Computed values

ZnCl2 (010) [Pna21]/SiC (110) [F-43m] interface by r²SCAN+rVV10 with HSE06 band edges → VBO (ZnCl2 − SiC) -2.19 eV, CBO (ZnCl2 − SiC) 1.16 eV
CrSb (10-11) [P63/mmc]/BN (0001) [P63/mmc], fit 2 by r²SCAN+rVV10 with HSE06 band edges (remark: this method failed a lab check: a barrier's change between two metals on one substrate) → φ_Bn 1.68 eV, φ_Bp 3.84 eV
CoAl (110)/SrO-terminated SrTiO3 (001) (cubic perovskite type) by r²SCAN+rVV10 → vertical distance across the interface 2.62 Å
Immm CsS(101) on F-43m CdSe(110) by r²SCAN+rVV10 with HSE06 band edges → VBO (CsS − CdSe) 0.0646 eV, CBO (CsS − CdSe) 1.38 eV